Simulation summary

formula & space group & system & functional & remark & result \\
\hline
alpha-Al2O3 & R-3c & C on Al's site next to Zr on Al's site, charge +2, C3 symmetry, local vibrational mode: the highest of 2, 2-fold degenerate & DFT-r2SCAN & its lab check passed, but had no case like this & harmonic wavenumber 1403 cm-1; harmonic wavenumber (from the fewer displacements used to compare functionals) 1405 cm-1; harmonic wavenumber (¹³C in place of ¹²C at the defect's C) 1362 cm-1 \\
Q³ α-cristobalite SiO$_{2}$(101) surface (4.9 SiOH nm⁻²) & - & band of the bend of CH bonded to two C (mixed with the C-C stretch of CH bonded to two C; the highest in wavenumber of 7 such; one mode per cell) at the reacting site after the step O-H* + SiPh(OMe)3 → O-SiPh(OMe)2* + MeOH, 1.6 nm² cell & rev-vdW-DF2 & such values missed their lab check in r2SCAN+rVV10; the product may have lower forms & harmonic wavenumber 1421 cm-1 \\
Ru(0001) (clean surface) & - & tricarbonyl(trimethylenemethane)ruthenium adsorbed on a full inhibitor layer of benzaldehyde (bound by benzaldehyde → C7H5O* + ½ H2; 2.5 per nm²), less one molecule per cell,, 1.57 nm² cell & optB88-vdW//r²SCAN+rVV10 & not checked against measurements; it binds more strongly between the inhibitors & molecular adsorption energy (negative if bound) -0.87 eV \\
regular Ga-O bond near the a-HfO$_{2}$/a-InGa$_{3}$Zn$_{2}$O$_{8}$ interface & - & 1.6 Å into the amorphous InGa3Zn2O8 from interface 2, total charge 0, reaction: among the atoms of Ga-O + H2, a step that breaks Ga-O, In-O, In-O, Hf-O, Hf-H and H-H and forms In-H, O-Hf and O-H & DFT-r2SCAN & one path at one site in one model; the reactants have a lower arrangement; the products have a lower arrangement; not checked against measurements & reaction energy (final less initial state) 1.03 eV \\
single O atom inserted into amorphous W$_{2}$C & - & mean over cells, no tunneling & RPBE + harmonic transition-state theory on rescaled r²SCAN geometries and vibrations & not checked against measurements; an unconverged hop may be higher; for H in metallic glasses such barriers are mostly above the measured ones; a learned potential made the glass; may be off by several orders of magnitude & log10 of the diffusivity in m²/s (25 °C) -44.9; log10 of the diffusivity in m²/s (100 °C) -37.2; log10 of the diffusivity in m²/s (400 °C) -23.6 \\
Mo(110) (clean surface) & - & reaction Mo(CO)6 → Mo(CO)5* + CO* at a full inhibitor layer of C6H6 (bound by C6H6 → C6H5* + ½ H2; 2.6 per nm²), 1.54 nm² cell, gas at 10 Pa & transition-state theory on rev-vdW-DF2//r²SCAN+rVV10 & not checked against measurements; from a constrained structure, not a true saddle; the inhibitors move aside, over an unknown barrier; the rate leaves out the wait in a deeper state, so may be far too fast; the top may be a constrained point on the way into the layer; with estimated vibrations & log10 of the rate constant of the reaction from the adsorbed state in s⁻¹ (250 °C) 3.3 \\
gaseous Co(CO)2(NO)(NH3) & - & name: amminedicarbonyl(nitrosyl)cobalt & PBE0-D3(BJ)//ωB97X-D3(BJ) & not checked against measurements & vertical ionization energy 7.34 eV; adiabatic ionization energy 6.87 eV \\
gaseous BiI3 & - & - & PBE0-D3(BJ) & - & dipole moment 2.49 D; HOMO energy -7.61 eV; theoretical HOMO-LUMO gap 4.62 eV; zero-point energy 4.0 kJ/mol; standard entropy at 298 K 396 J/(mol K); harmonic wavenumber of the strongest infrared band 170 cm-1 \\